DFT results

r2SCAN+rVV10//rev-vdW-DF2 predicts that the bond scission of adsorbed CH2CCH2 that gives CH2CCH* and H* on ruthenium (10-11) (remark: not checked against measurements) has a reaction energy with each species adsorbed separately of -0.57 eV.
rev-vdW-DF2//r2SCAN+rVV10 gives the reaction TiCl4 → TiCl3* + Cl* (dissociative adsorption) on Mo(110) clean surface (1.12 nm² cell) (remark: not checked against measurements; the path is probably at a poor site) an E(product) − E(separated reactants) of -3.23 eV.
HSE06-D3(BJ)//r2SCAN+rVV10 gives the etch step (*Ge)2(*SiH)SiH + H(g) → (*Ge)(*SiH)SiH2 + *Ge• (H• breaking the Si-Ge back bond, from the Si side; Ge in place of two of the site's Si neighbours) on Si(100)-(2×1):H with one H on each dimer atom (1.18 nm² cell) (remark: not checked against measurements) an energy of the product relative to the separated reactants of -1.07 eV.
optB88-vdW//r2SCAN+rVV10 predicts that the reaction [C2H5O]* + HfI4 → I* + [C2H5O]HfI3 at a full inhibitor layer of ethanol (bound by EtOH + OH* → C2H5O* + H2O; 5.9 per nm²) on a-HfO2 with a surface OH coverage of 6.7 per nm² (1.19 nm² cell) (remark: not checked against measurements; one patch of a glass that a learned potential made; other bonds change too) has a reaction energy between isolated reactants and isolated products of 0.15 eV.
r2SCAN+rVV10//rev-vdW-DF2 predicts that the elementary step CHCHCHC* + * → CHCHC* + CH* on Rh(111) (remark: not checked against measurements; the slab's lower magnetic state isn't used) has a reaction energy with each species adsorbed separately of -0.09 eV.
rev-vdW-DF2//r2SCAN+rVV10 gives the reaction SiCl4 → SiCl3* + Cl* on a-Al2O3 with a surface OH coverage of 7.2 per nm² (1.11 nm² cell) (remark: not checked against measurements; a product has no bond to the surface, and might desorb; one patch of a glass that a learned potential made; other bonds change too; the slab has a lower form) an annealed-surface reaction energy, separated reactants to adsorbed products of -0.89 eV.
rev-vdW-DF2//r2SCAN+rVV10 gives the reaction Ru(tmm)(CO)3 → Ru(tmm)(CO)2* + CO (Ru(tmm)(CO)3 = tricarbonyl(trimethylenemethane)ruthenium) at a full inhibitor layer of 2,2,6,6-tetramethyl-3,5-heptanedione (enol) (bound by Hthd + OH* → C11H19O2* + H2O; 1.4 per nm²) on a-SiO2 with a surface OH coverage of 4.1 per nm² (1.45 nm² cell) (remark: not checked against measurements; one patch of a glass that a learned potential made; the reference layer relaxed to a lower form; the slab has a lower form) an energy change of reaction from isolated reactants to adsorbed products of 1.47 eV.
r2SCAN+rVV10//rev-vdW-DF2 predicts that the reaction TiCpN* + H* → TiN* + CpH* on N/Ti-terminated TiN(100) (remark: this method puts whole depositions too far uphill) has a reaction energy with each species adsorbed separately of 2.23 eV.
rev-vdW-DF2 predicts that splitting of Ir(CH2CHCH2)(CO)* into Ir(CO)* + CH2CHCH2* on the mixed aluminum/iridium-terminated IrAl(110) surface (remark: this method puts whole depositions too far uphill) has a reaction energy with each species adsorbed separately of 0.42 eV.
HSE06-D3(BJ)//r2SCAN+rVV10 gives the reaction MoCl5 → MoCl4* + Cl* at a full inhibitor layer of 3-hexyne (bound by hexyne + H* → C6H11*; 2.7 per nm²), less one molecule per cell, on a-TiO2 with a surface OH coverage of 4.1 per nm² (1.46 nm² cell) (remark: not checked against measurements; one patch of a glass that a learned potential made) an energy change of reaction from isolated reactants to adsorbed products of -1.49 eV.
RPBE//rev-vdW-DF2 gives the reaction CH3N(CH3)CHCH(CH3)O* → CH3N(CH2)CHCH(CH3)O* + H* on Si-terminated NiSi2(111) (remark: not checked against measurements) a reaction energy with each species adsorbed separately of -0.11 eV.
HSE06-D3(BJ)//r2SCAN+rVV10 gives the reaction Ru(tmm)(CO)3 → Ru(tmm)(CO)2* + CO (Ru(tmm)(CO)3 = tricarbonyl(trimethylenemethane)ruthenium) on amorphous Si2N2O with surface coverages of 1.7 nm⁻² for NH2, 3.4 nm⁻² for OH and 3.4 nm⁻² for NH (1.18 nm² cell) (remark: not checked against measurements; its edge-sharing tetrahedra may be unusually reactive; one patch of a glass that a learned potential made; the slab has a lower form) an energy change of reaction from isolated reactants to adsorbed products of 0.46 eV, a reaction energy between isolated reactants and isolated products of 0.70 eV and a ΔE_des (gaseous product) of 0.24 eV.
rev-vdW-DF2 predicts that the reaction CH3C* → CH2C* + H* on Si-terminated ZrSi2(021) (axes c < a < b) (remark: not checked against measurements) has a reaction energy with each species adsorbed separately of 0.16 eV.
RPBE//rev-vdW-DF2 predicts that the reaction NHNH* → 2 NH* on Mo/N-terminated β-Mo2N(001) (remark: not checked against measurements) has a reaction energy with each species adsorbed separately of -1.29 eV.
optB88-vdW//rev-vdW-DF2 predicts that the reaction SiI2* → SiI* + I* on Cu(111) (remark: not checked against measurements) has a reaction energy with each species adsorbed separately of -0.43 eV.
r2SCAN+rVV10//rev-vdW-DF2 gives the decomposition of chemisorbed or physisorbed CHNH to surface-bound HCN and H on Hf/N-terminated HfN(100) (remark: not checked against measurements; the program warned about an electronic state) a reaction energy with each species adsorbed separately of -0.16 eV.